Calculated properties

Compound	Space group	System	Functional	Remark	Result
PtCu3	P4/nmm	(001) biaxial strain, ε∥ = +2.4%, ε⊥ = 0	PBEsol	doubtful	total energy per atom referenced to zero strain 16.34 meV/atom
Cu3Ag3In2	R-3m	+3% biaxial strain in the (10-10) plane, other dimensions held	PET-OMat-S (machine-learned potential)	-	total energy per atom referenced to zero strain 17.05 meV/atom; average in-plane normal stress (+ tensile, − compressive) 4.927 GPa
Mn5Ni	Amm2	+3% uniaxial deformation along [010], cell otherwise fixed	SevenNet-0 (machine-learned potential)	-	total energy per atom referenced to zero strain 7.847 meV/atom; σ (uniaxial, tension positive) 7.382 GPa
Li4OBr2	I4/mmm	(110) biaxial strain, ε∥ = +2%, ε⊥ = 0	r²SCAN	doubtful: the differences between the cells may be largely numerical noise or rounding	total energy per atom referenced to zero strain 2.529 meV/atom
Cu4Cd2Ge2SeSTe6	Cm	(001)-plane biaxial strain: +1.5%	N12	-	total energy per atom referenced to zero strain 3.003 meV/atom; average in-plane normal stress (+ tensile, − compressive) 1.356 GPa
PdNiIn2Bi	P3m1	(10-10)-plane biaxial strain: +0.75%	r²SCAN	doubtful	total energy per atom referenced to zero strain 0.409 meV/atom
Ru3Ni	Pmm2	(001)-plane biaxial strain: +1.5%	CHGNet 0.3.0 (machine-learned potential)	-	total energy per atom referenced to zero strain 4.653 meV/atom; average in-plane normal stress (+ tensile, − compressive) 3.697 GPa
CaInAlSe4	I-4	+2% biaxial strain in the (100) plane	SevenNet-l3i5+D3(BJ) (machine-learned potential)	-	total energy per atom referenced to zero strain 2.847 meV/atom; average in-plane normal stress (+ tensile, − compressive) 0.778 GPa
Co4Ni4N	I4/mmm	+3.6% uniaxial strain along [001]	SevenNet-l3i5 (machine-learned potential)	-	total energy per atom referenced to zero strain 11.51 meV/atom; σ (uniaxial, tension positive) 10.28 GPa
pseudobrookite-type Al2TiO5	-	under uniaxial strain of -1% in the [001] direction	rigid-ion Morse (force field)	doubtful: it relaxed to a cell whose proportions differ from the given one's by over 8%	total energy per atom referenced to zero strain 0.551 meV/atom; σ (uniaxial, tension positive) -1.779 GPa
WTiSn2Se8	C2/m	(001)-plane biaxial strain: +1%	r²SCAN	-	total energy per atom referenced to zero strain 0.970 meV/atom; average in-plane normal stress (+ tensile, − compressive) 0.606 GPa
bcc Cr	-	shear strain of +6.75% between the [001] and [110] directions	PET-MAD-S 1.6 (machine-learned potential)	-	total energy per atom referenced to zero strain 16.17 meV/atom; shear stress τ 6.750 GPa